Calculated properties

Compound, Symmetry, System, Theory, Remark, Result
o-HfO2, Pca21, "Ti substituting for Hf next to Mg substituting for Hf (TiHf–MgHf), charge -1, spin 1/2, about C1 symmetry, nucleus: Hf with 7 O at 2.03 to 2.27 Å, 2.24 Å from the atom with the most spin", PBEsol on HSE06 geometries, this charge is never the stable one; the electron may be partly the host's own, net unpaired spin inside the atomic Voronoi polyhedron -0.010 electrons
alpha-Al2O3, R-3c, "Cu interstitial defect next to Zn substituting for Al (Cu_i–Zn_Al), charge +1, spin 1/2, about C1 symmetry, nucleus: O with 3 Al at 1.85 to 2.03 Å, 1 Cu at 1.96 Å and 1 Zn at 2.13 Å, 1.96 Å from the atom with the most spin", PBEsol on HSE06 geometries, -, isotropic hyperfine parameter a for ¹⁷O -29.6 MHz; ¹⁷O anisotropic HFCC A_aniso (A∥ = A_iso + 2A_aniso) -17.4 MHz; net unpaired spin inside the atomic Voronoi polyhedron 0.099 electrons
m-ZrO2, -, "C interstitial defect (C_i), net spin moment: 1 μB for charge -1, 0 μB for charge -2, metastable defect configuration for charge -2", HISS, one charge is never the lowest (negative U); such values missed their lab check, "lattice relaxation energy in charge state -1, starting from the relaxed structure of charge state -2 1.26 eV; mean number of phonons emitted (Huang–Rhys factor) on relaxing in charge state -1 from the charge -2 geometry 27; ħΩ (charge -1, -1/-2 configuration coordinate) 41 meV; lattice relaxation energy in charge state -2, starting from the relaxed structure of charge state -1 1.27 eV; mean number of phonons emitted (Huang–Rhys factor) on relaxing in charge state -2 from the charge -1 geometry 26; ħΩ (charge -2, -1/-2 configuration coordinate) 45 meV"
"partially F-substituted H–Si(111), one H per top Si atom before 7.8 H→F exchanges per nm²", -, "one impact of a neutral 25 eV Ar atom, impinging along the normal, aimed 0.1 Å from the highest Si, with the line 0.10 Å from an F atom 1.6 Å over the top and 0.10 Å from an Si atom in the top level, surface at 0 K, depths below the host's highest atom (above it negative)", r²SCAN molecular dynamics, "one trajectory, not a mean", projectile depth in the 91.9 fs snapshot -2.84 angstrom; projectile depth in the 132.7 fs snapshot -3.09 angstrom; projectile depth in the 174.7 fs snapshot -3.43 angstrom; projectile depth in the 216.7 fs snapshot -3.87 angstrom; projectile depth in the 258.7 fs snapshot -4.36 angstrom; projectile depth in the 300.7 fs snapshot -4.86 angstrom
4H-SiC, P63mc, "vanadium substituting for Si next to a Si-on-C antisite defect, 4H polytype, charge +2, spin 1/2, on the hexagonal site of C and the hexagonal site of Si, about Cs symmetry, nucleus: Si with 3 C at 1.77 to 1.92 Å and 1 V at 2.17 Å, 2.17 Å from the atom with the most spin, mean of 3 alike", DD-PBE0 on HSE06 geometries, the isotropic part lacks core polarization, isotropic part of the ²⁹Si hyperfine tensor 34.9 MHz; anisotropic part b of the silicon-29 hyperfine interaction (where A∥ = a + 2b) 3.37 MHz
"homogeneous gas-phase reaction of the Ti(CH3CH(CH3)O)4 precursor with Si2H6 (silylated product Ti(CH3CH(CH3)O)3(SiH3), byproduct SiH3OCH(CH3)2)", -, -, PW6B95-D3(BJ)//ωB97X-D3(BJ), not checked against measurements, ΔH of reaction at 298 K 50.2 kJ/mol
decomposition of adsorbed RhCl(CO)2 to adsorbed RhCl(CO) and adsorbed CO on Rh(211) with 3.7 preadsorbed Si atoms per nm², -, simulation cell of 1.07 nm² in the surface plane, RPBE//rev-vdW-DF2, the clean surface's value is doubtful; the top lies below the separated reactants or products, "ΔEa,app (covered − clean), with gas-phase reference states -0.23 eV"
NbB2, P6/mmm, "Cl interstitial defect (Cl_i), Cl at its preferred site, with 1 B in its coordination shell", DFT (r2SCAN), "the real crystal is probably full of vacancies, unlike this ideal one", d_min(Cl-B) 1.73 angstrom; distance from Cl to the nearest ideal B lattice site 1.17 angstrom
the gas-phase dissociation AlCl(NMe2)2 → AlCl(NMe2) + NMe2, -, -, CCSD(T)//ωB97X-D3(BJ), not checked against measurements, bond dissociation energy D_0 3.96 eV
ZrSiO4, I41/amd, "Al substituting for Si (AlSi), q = 0, S = 1/2, approximate Cs symmetry", hybrid DFT (HSE06), "a lower, rearranged state exists", total aluminum spin population -0.01 electrons; total oxygen spin population 1.03 electrons; total silicon spin population 0.00 electrons; total zirconium spin population -0.02 electrons
silicon dangling bond with two O back-bonds and one Si back-bond near the SiO2/Si(001) interface (model no. 2), -, "0.9 Å into the amorphous SiO2 from interface 1, total charge 0, reaction: Si• + HF → Si-F + H", DFT (r2SCAN), one path at one site in one model; an end point may not be fully relaxed; not checked against measurements, reaction energy ΔEr with non-interacting reactants and non-interacting products -0.55 eV
reaction SiH4* + I* → SiH3* + HI* on Si-terminated TaSi2(10-12) precovered with 6.5 I per nm², -, simulation cell of 1.53 nm² in the surface plane, optB88-vdW//rev-vdW-DF2, "the same calculation in rev-vdW-DF2 missed its lab check on clean surfaces' barriers; the surface itself rearranges; an adsorbed state may be short-lived; the layer rearranges into a higher form than its reference, and a lower one may exist; the barrier may be far too high, as the path may not begin at the reactant's lowest pose; the search may have missed a lower arrangement of the layer", "Ea,rev (from separately adsorbed products) 0.72 eV"
Nb, Im-3m, "interstitial H paired with interstitial O, 108-site supercell, H–O distance 2.16 Å, 3 shared host neighbors, H coordinated by 4 Nb and O by 6 Nb", PBEsol on rescaled r²SCAN geometries, not checked against measurements, binding energy (positive for attraction) -0.405 eV
α-cristobalite SiO2(101) with 4.9 single silanols per nm², -, "band of the umbrella of CH3 bonded to C (one mode per cell) at the reacting site after the step Hf-O-H* + ZnEt2 → Hf-O-ZnEt* + C2H6 (earlier: HfCl4 binds at O-H and loses Cl as HCl, then H2O replaces the grafted group's Cl with OH, releasing HCl (three times)), 1.6 nm² cell", rev-vdW-DF2, such values missed their lab check in r2SCAN+rVV10; the product may have lower forms, harmonic frequency 1359 cm-1
gas-phase reaction AlMeCl2(NH3) → AlMeCl2 + NH3, -, -, a collision-limit estimate on ωB97M-V//PBE0-D3(BJ), not checked against measurements, "maximum possible log10 k∞ at 200 °C, k∞ in s⁻¹ 3.2; maximum possible log10 k∞ at 300 °C, k∞ in s⁻¹ 5.7; maximum possible log10 k∞ at 400 °C, k∞ in s⁻¹ 7.4"
a free-standing (100) film of 6 cation layers cut from polar orthorhombic (Pca21) HfO2, -, "polar axis c, 1×2 cell, bare, doped with 2 Lu for Hf and 1 O vacancy per 51 Å² cell, dopants in the middle layers", PBEsol on r²SCAN+rVV10 geometries, not checked against measurements; the doped film is only metastable; includes a rearrangement of a face, "E_sol(Lu), bixbyite Lu2O3 consumed, monoclinic HfO2 released 0.550 eV per Lu; magnitude of the change in the vacuum-level step ΔE_vac due to doping 0.34 eV"
"hexafluorobutadiene adsorbed on hydroxylated bixbyite In2O3(111), with 3.4 bridging OH per nm²", -, "adsorbed as the whole molecule, 0.56 per square nanometre", rev-vdW-DF2//r²SCAN+rVV10, "not checked against measurements; electrons probably enter the slab's conduction band, so it's sensitive to the cell and method; a lower structure may have been missed; a bond of the surface opens", ΔE_ads (negative means binding) -2.23 eV
unmodified NiAl (110) surface, -, "ordered monolayer of the carboxylic acid C7H6O2 (R-COOH → RCOO* + ½ H2, R = phenyl), molecular coverage 4.33 nm⁻², 2 per periodic cell", optB88-vdW on rev-vdW-DF2 geometries, not checked against measurements; noisy by about 0.05 eV, substrate work function before coating 4.88 eV
Al, Fm-3m, "Cu-O pair (Cu on Al's site and interstitial O), 108-site supercell", RPBE on rescaled r²SCAN geometries, "not checked against measurements; may not be converged with the k-mesh; only an order of magnitude, with no vibrational entropy", "equilibrium log₁₀[c_pair/(c1 c2)] in dilute solution at 100 °C (c1 and c2 for unpaired atoms, all concentrations per host atom) 1.5; equilibrium log₁₀[c_pair/(c1 c2)] in dilute solution at 400 °C (c1 and c2 for unpaired atoms, all concentrations per host atom) 1.4"
"AlN with 6.25% cation-site Hf doping compensated by 2.08% cation-site vacancies in the layered-hexagonal (h-BN-type) phase, layers held planar", -, "pinned to the wurtzite polymorph's (0001) surface mesh, biaxial in-plane strain of +3%, cation disorder from a single Al44Hf3N48 SQS", DFT (PBEsol), not checked against measurements, relative energy with respect to the wurtzite film 133.8 meV per formula unit
Ru2Al3, I4/mmm, "In substituting for Al (InAl), lowest-energy inequivalent site", PBEsol on r²SCAN geometries, not checked against measurements, heat of solution of indium (references: bulk In and bulk Al) 1.58 eV
"La-doped InGaZnO4 (R3m, 11.1% of Ga sites substituted, 1.4×10²¹ cm⁻³)", -, "crystal with separate Ga and Zn layers, neutral dopants in a periodic supercell, undoped r2SCAN lattice parameters, without SOC", LAK on r²SCAN geometries, the same calculation in HSE06 missed its lab check, "calculated bandgap shift upon doping, measured between the host-like band edges 0.134 eV"
F absorbed interstitially just under the (10-11) surface of Ru, -, "1.5 F nm⁻², minimum-energy subsurface site no deeper than 2.15 Å", rev-vdW-DF2, this method missed its lab check on pure metals, absorption energy of fluorine with respect to gaseous HF minus half a molecule of H2 (negative values are exothermic) 6.05 eV; E − E(F on surface) 6.65 eV
"acetic acid adsorbed on hydroxylated tetragonal SrTiO3(001), SrO-ended, with 3.3 OH that bridge two Sr and 3.3 lattice OH per nm²", -, "adsorbed as the whole molecule, 0.83 per square nanometre", rev-vdW-DF2//r²SCAN+rVV10, "not checked against measurements; the real surface's reconstruction is left out; the surface is metastable, as it has a lower form; at best metastable, as a reacted form is lower in r2SCAN+rVV10; a bond of the surface opens", ΔE_ads (negative means binding) -1.10 eV